At the r2SCAN+rVV10 level, Cu₂Te₃ (C2/m, no. 12) shows a net magnetization of 0.00 μB/atom.

At the r2SCAN level, BaLa₉Ge₂S₈ (Pmma, no. 51) shows a mean atomic volume of 27.3 A^3/atom.

At the r2SCAN level, Au₂In (I4/mmm, no. 139) shows a mean atomic volume of 19.4 A^3/atom.

According to r2SCAN, MgHfPtZn(210) surface (F4̄3m, no. 216) has a surface formation energy of 1.54 J/m².

At the r2SCAN level, SrB2O4 (Pbcn) shows an E_f of -2.92 eV per atom.

At the r2SCAN level, PtTi4Te8 (P-3m1) shows a net magnetization of 0.00 μB/atom.

At the r2SCANh level, NiThS₂ (P2₁/c, no. 14) shows a net magnetization of 0.00 μB/atom.

At the r2SCAN+rVV10 level, MgHg3S4 (I-42m) shows a calculated smallest direct gap of 0.76 eV.

At the the study of a defect (r2SCAN, against HSE06's band edges) level, interstitial H in rock-salt CaTe (Fm-3m) shows a ΔH_f of the defect at E_F = E_VBM + E_g/2 in its most favorable growth limit of 2.30 eV.

According to r2SCAN, Hf5TaPd8 (P4/mmm) has a volumetric mass density of 13.18 g/cc, an E_compound − E_competing phases of 47 meV/atom, a cohesive energy of 5.87 eV per atom and a total DOS at the Fermi energy of 0.59 per eV per atom.

At the r2SCAN level, L10 MnGa shows a net magnetization of 0.00 μB/atom.

At the r2SCAN level, ScF₂ (scandium difluoride) (P2₁/c, no. 14) shows a largest local moment of 0.52 μ_B, a volume magnetization μ_0M of 0.00 T and a lowest energy among non-FM spin configurations, referenced to FM of -2 meV per magnetic atom.